triclinic CuWO4 (P-1), (110) surface, 10.3 Å film by HISS (remark: not the ground state) → largest spin moment on one atom 0.819 μB
Rb2NaNiF6 (Fm-3m), (110) surface, 5.9 Å film by r²SCAN+rVV10 → largest spin moment on one atom 0.880 μB
CoO (P63mc), (10-10) surface, 7.0 Å film by r2SCAN (remark: not the ground state) → largest spin moment on one atom 2.587 μB
TbAgTe2 (P-421m) by mBEEF (remark: not the ground state) → largest spin moment on one atom 5.737 μB
InWO4F (C2/m), neutral W vacancy (V_{W}), calculated in a cell of 42 atoms by r2SCAN (remark: doubtful: this method may have relaxed the cell to another structure than the given one) → largest spin moment on one atom 1.568 μB
Cr2Te2BrI (Pmm2), sheet, 2 layers by HISS → largest spin moment on one atom 3.393 μB
FeTi2O5 (P-1), neutral Ti vacancy (V_{Ti}), calculated in a cell of 32 atoms by r2SCAN → largest spin moment on one atom 3.939 μB
Ba2CoB2O6 (C2/m), (100)-oriented surface, 12.5-Å-thick slab by HSE06 (remark: not the ground state) → largest spin moment on one atom 2.721 μB